DFT results

crystal; symmetry; theory; result
TmPtGa; Pnma; r2SCAN; "optical reflectivity R at 450 nm 40 %; optical reflectivity R at 550 nm 46 %; optical reflectivity R at 633 nm 49 %; optical reflectivity R at 650 nm 50 %"
CaY2Zr3N6; C2/m; r2SCAN; product of resistivity and electron mean free path along the least favourable axis 17.4 ×10⁻¹⁶ Ω m²
Cs2Tl3AgF12; R-3m; r2SCAN; hole eff. mass (ab plane) 47 mₑ
Ba2V2TeO10; Pbca; r2SCAN; "average net Bader charge per Ba atom 1.69 e; average net Bader charge per V atom 2.30 e; average net Bader charge per Te atom 3.44 e; average net Bader charge per O atom -1.14 e"
RbAgAc2F8; Pmmm; r2SCAN + SOC; "valence-band spin splitting Δv 0.00 meV; spin-splitting coefficient αVB 0.00 eV Å; conduction-electron spin splitting 0.00 meV; k-linear conduction-band spin-splitting coefficient 0.00 eV Å"
AgZn5Al6; Cmmm; r2SCAN; "ε″ (interband, 0.5 eV) 155; ε″ (interband, 0.75 eV) 47; ε″ (interband, 1 eV) 23; ε″ (interband, 1.25 eV) 13; ε″ (interband, 1.5 eV) 10; ε″ (interband, 2 eV) 20"
Y2Fe12As7; P-6; r2SCAN; average volume per atom 14.9 A^3/atom
C10H10O4; P-1; r2SCAN+rVV10 shifted to the HSE06 gap; "RI at 589 nm (vibration direction 36° from a) 1.58; principal refractive index at 589 nm (axis inclined 27° to c) 1.63; principal refractive index at 589 nm (25° from b) 1.77"
C16H12O2S; P-1; r2SCAN+rVV10; E_form -0.09 eV/atom
Ni3Te2; Ibam; r2SCAN; "ε″ (interband, 3 eV) 10; ε″ (interband, 5 eV) 7.8"
LiTl2MnBr5; Cmc2_1; r2SCAN+U+rVV10; "Tl 6s PDOS per atom integrated over occupied states 1.9; centre of gravity of the occupied Tl 6s states with respect to the top of the valence band -3.69 eV; Tl 6p PDOS per atom integrated over occupied states 0.8; Mn 3d PDOS per atom integrated over occupied states 5.2; centre of gravity of the occupied Mn 3d states with respect to the top of the valence band -3.74 eV; Br 4p PDOS per atom integrated over occupied states 5.5"
LaPd4Cu2; I4/mmm; r2SCAN; "Re εr at 633 nm wavelength -0.34; imaginary permittivity ε″ at 633 nm 19"